Simulation summary

## Li2CrSe2 in #115
DFT (LDA) results
DOS within ~0.2 eV of EF: 0.398 states/eV per atom
spin polarization ratio near the Fermi energy: 98.45 %
largest atomic spin magnetic moment: 3.243 Bohr magnetons

## ZrVSiGe in #25, biaxial ε∥ = -1.2%, (001) plane
vdW-DF-cx results
DOS within ~0.2 eV of EF: 0.864 states/eV per atom
strain energy: 3.411 meV per atom
⟨σ∥⟩ (tension positive): -2.697 GPa

## Zr2Ga3Al3 in #119
DFT-PBE results
DOS within ~0.2 eV of EF: 0.254 states/eV per atom

## SnBi in #64, uniaxially strained by -2.25% along [010]
DFT-PBE results
DOS within ~0.2 eV of EF: 0.544 states/eV per atom
strain energy: 3.086 meV per atom
uniaxial normal stress (compression negative): -1.438 GPa

## AuIn2 in #225, biaxial ε∥ = -1%, (001) plane
rSCAN results
DOS within ~0.2 eV of EF: 0.322 states/eV per atom
mean Fermi velocity ⟨vF⟩: 12.14 10⁵ m/s

## HfMoS4 in P-6m2
PBE+D3(BJ) results
remark: doubtful
DOS within ~0.2 eV of EF: 0.139 states/eV per atom

## TaMoGeSi3 in #38, biaxial ε∥ = +1.5%, (001) plane
DFT-r2SCAN results
DOS within ~0.2 eV of EF: 0.248 states/eV per atom

## CuTlO2 in #123, 12 GPa, relaxed from P4/mmm
DFT-PBE results
remark: doubtful
DOS within ~0.2 eV of EF: 0.326 states/eV per atom

## CaGa2 in R-3m
DFT-PBEsol results
DOS within ~0.2 eV of EF: 0.501 states/eV per atom
mean Fermi velocity ⟨vF⟩: 6.777 10⁵ m/s
Drude ħω_p (rms average over x, y and z): 5.726 eV
bare in-plane plasma frequency ωp,ab: 6.412 eV
unscreened plasma frequency along c: 4.019 eV
(ρλ)_avg over directions: 12.84 10⁻¹⁶ Ω m²

## Al2O2Se in #139
DFT-PBE results
DOS within ~0.2 eV of EF: 0.138 states/eV per atom

## D022 TiAl3
DFT-PBE results
DOS within ~0.2 eV of EF: 0.442 states/eV per atom
mean Fermi velocity ⟨vF⟩: 4.606 10⁵ m/s

## Zr3Ag in #221, biaxial ε∥ = -1%, (001) plane
AM05 results
DOS within ~0.2 eV of EF: 1.297 states/eV per atom
mean Fermi velocity ⟨vF⟩: 2.841 10⁵ m/s
strain energy: 1.257 meV per atom
⟨σ∥⟩ (tension positive): -1.097 GPa

## Ti4C3 in R-3m, +1.5% biaxial strain in the (10-10) plane
DFT (LDA) results
DOS within ~0.2 eV of EF: 0.745 states/eV per atom

## GeBi2I2 in #166, biaxial ε∥ = -1.2%, (0001) plane
PBE+D3(BJ) results
remark: doubtful
DOS within ~0.2 eV of EF: 0.032 states/eV per atom

## ZrHfSiN in R3m
DFT-PBEsol results
DOS within ~0.2 eV of EF: 0.443 states/eV per atom
mean Fermi velocity ⟨vF⟩: 5.775 10⁵ m/s

## CdPd in #221
DFT-PBEsol results
DOS within ~0.2 eV of EF: 0.397 states/eV per atom
mean Fermi velocity ⟨vF⟩: 8.000 10⁵ m/s